Computed values

r2SCAN+rVV10 gives a surface O atom (bonded to Ti; accepting an H bond from N, accepting 2 H bonds from O; 0.3 Å below the adsorbate-free surface's top heavy atom) beside reacted SiMe3(NMe2) (turned into C5H16NSi (with H from the slab, with no bond to the surface)) on hydroxylated anatase TiO2(001), with 4.7 terminal OH per nm² (coverage 0.78 per nm²) (remark: the real surface's full reconstruction is left out; other products may be lower) a length of the O–Ti bond of 1.72 angstrom, a minimum H-to-acceptor distance in H-bonds accepted from oxygen donors of 1.54 angstrom and an accepted H-bond length (H···acceptor, N donor) of 1.57 angstrom.